First-principles data

BiGeTe3 (P-31m) / r2SCAN / lowest E_f (antisite pair) 1.60 eV
NaMgBO3 (C2/c) / r2SCAN / lowest E_f (antisite pair) 1.25 eV
GaSiO3 (P-31m) / r2SCAN / lowest E_f (antisite pair) 2.28 eV
Sc2Sn3 (P-1) / r2SCAN / lowest E_f (antisite pair) 0.87 eV
La6FeSn2 (Fm-3m) / r2SCAN (remark: another defect is cheaper) / lowest E_f (antisite pair) 2.51 eV
TiFe6Ge6 (P6/mmm) / r2SCAN / lowest E_f (antisite pair) 1.90 eV
Bi2Sn2Te5 (P-3m1) / r2SCAN+rVV10 / lowest E_f (antisite pair) 0.17 eV
Ag2CdSnTe2Se2 (P1), elements: metals / r2SCAN / lowest E_f (antisite pair) 0.18 eV
Er3Au4Al4 (Immm) / r2SCAN / lowest E_f (antisite pair) 1.08 eV
HgCd2Te2Se (Cmc21) / r2SCAN+rVV10 / lowest E_f (antisite pair) -0.08 eV
Mn3Pd5 (Cmmm) / r2SCAN / lowest E_f (antisite pair) 0.32 eV
Ag2CuSbSe4 (I-42m) / r2SCAN+rVV10 / lowest E_f (antisite pair) -0.08 eV
MnB2O4 (Pbcn), elements: metals / r2SCAN+U / lowest E_f (antisite pair) 2.42 eV
Cu2MgSnTe4 (I-42m) / r2SCAN / lowest E_f (antisite pair) 0.14 eV
BaMg4Ge2 (P4_2/mnm) / r2SCAN / lowest E_f (antisite pair) 1.90 eV
Mn4Fe3Al2 (P-1) / r2SCAN / lowest E_f (antisite pair) -0.21 eV
Sm6MoO12 (R-3) / r2SCAN / lowest E_f (antisite pair) 1.47 eV
FeIn(BO3)2 (R-3) / r2SCAN+U / lowest E_f (antisite pair) 0.36 eV
half-Heusler TaRhSn / r2SCAN+rVV10 / lowest E_f (antisite pair) 3.05 eV
Mn3GaC (Pm-3m) / r2SCAN / lowest E_f (antisite pair) 1.81 eV
MgZrN2 (I4_1/amd) / r2SCAN / lowest E_f (antisite pair) 0.41 eV
NbFe6Ge6 (P6/mmm) / r2SCAN / lowest E_f (antisite pair) 2.36 eV
In4As3N (P-43m) / r2SCAN / lowest E_f (antisite pair) 2.43 eV
Ba2Sn (Pnma), elements: metals / r2SCAN (remark: another defect is cheaper) / lowest E_f (antisite pair) 3.50 eV